Calculated properties

ZnMoO4 [P2/c], H substituting for O (2-fold site), 1 in 16
functional: GW (G0W0 from r2SCAN)
theoretical largest gap near E_F: 2.446 eV
theoretical energy gap between occupied and unoccupied states: 2.446 eV
experiment: undoped ZnMoO4 (wolframite, P2/c): band gap = 3.22 eV

FrAgF5 [C2/m], (100) slab, 13.3 Å thick layer
functional: HSE
density of states within about 0.2 eV of the Fermi energy: 0.060 states/eV per atom

RbMgRhCl6 [P312], (11-20) surface, 6.2 Å film
functional: HSE
surface energy γ: 0.29 J m⁻²

Mg3Au2In3Ge [Cm]
functional: GGA-PBEsol
mean Ge–neighbor distance (4 nearest neighbors): 2.725 Å
mean In–neighbor distance (4 nearest neighbors): 2.834 Å

ordered In0.5Al0.5P [I-42d], (110) slab, 4.0 Å thick layer
functional: PET-MAD-S 1.6 (machine-learned potential)
surface energy γ: 0.71 J m⁻²

Y4SiGeS2 [I-4m2], (100) slab, 11.3 Å thick layer
functional: GGA-PBEsol
density of states within about 0.2 eV of the Fermi energy: 0.259 states/eV per atom

V4ZnC2S [P-6m2], (11-20) slab, 7.5 Å thick layer
functional: r2SCAN+D3(BJ)-ATM
theoretical bandgap energy: 0.00 eV

RuNiCu8Al2 [P3m1], neutral Ru antisite on the Cu site (site 8 of 8), 36 atoms per supercell, pure elements as reference
functional: vdW-DF-cx
remark: doubtful: it includes the strain energy of another functional's geometry
energy of formation: 0.02 eV

NbVO5 [Pmn21]
functional: PET-OMAD-S+D3(BJ) (machine-learned potential)
incompressibility: 133 GPa

Ba3Y2O6 [I4/mmm], (101) slab, 8.5 Å thick layer
functional: vdW-DF3-opt1
EA: 1.73 eV

Sr3Ga2P4 [C2/c]
functional: HSE
mean Sr–neighbor distance (6 nearest neighbors): 3.144 Å

Sn2Pt2S3Se5 [P3m1]
functional: HSE
density of states within about 0.4 eV of the Fermi energy: 0.093 states/eV per atom